r2SCAN+D3(BJ) gives TiSn₂S₄Te₂ in Cm, monoclinic a mean atomic volume of 26.4 Å3/atom.

r2SCAN predicts that neutral aluminum on the arsenic site in In₃AlAsSb₃ in C2, monoclinic (supercell size: 48 atoms, reference: pure elements) (remark: doubtful) has an E_form of 2.22 eV.

PBEsol gives GaAl₄P₂As₃ in Imm2, orthorhombic a calculated min. direct gap of 1.405 eV.

r2SCAN+rVV10 predicts that Sc₅Rh₄Sn in P4/mmm, tetragonal has a density of states within about 0.4 eV of the Fermi energy of 0.396 states/eV per atom.